Y2Zn2Te (P-6m2) by r²SCAN -> mass density 5.94 g/cm³, decomposition energy (negative if stable) 0 meV per atom, cohesive energy per atom 3.59 eV per atom, DOS at E_F 0.58 per eV per atom
TaN(10-10) (P-62m) covered by hexagonal Sc5Ge3(10-10) by r2SCAN+rVV10 -> work of separation W_sep 3.79 J/m2, shortest interfacial contact distance 2.08 angstrom, contact potential difference -0.672 eV
YZr in contact with ZrO2 by r²SCAN (remark: a learned potential made the glass) -> vacuum WF of the gate electrode with the dielectric removed 3.11 eV, work of adhesion W_ad for rigid separation 4.22 J/m2
rhombohedral Al2O3(01-12) covered by trigonal BaSb2O6(10-11) by r2SCAN+rVV10 -> work of separation W_sep 1.64 J/m2, shortest interfacial contact distance 1.79 angstrom, interface dipole barrier 0.00631 eV
P0.7In0.3O2.2/GaN interface by r²SCAN (remark: a learned potential made the glass) -> gate dielectric density 3.03 g/cm³, insulator ε_∞ 2.33
tetragonal ordered Mg0.5Hg0.5Se (I-42d, #122) by r²SCAN -> atomic volume 27.8 Å^3/atom
tetragonal Bi2O2Te(112)/monoclinic Ta2O5(100) heterointerface by r2SCAN+rVV10 with HSE06 band edges -> valence-band offset (Bi2O2Te minus Ta2O5) 3.75 eV, conduction-band offset (Bi2O2Te minus Ta2O5) -0.732 eV
P63/mmc Zr(10-11) on C2/m Ga4GeO8(001) by r2SCAN+rVV10 (remark: this method failed a lab check: work of separation) -> work of separation W_sep 3.74 J/m2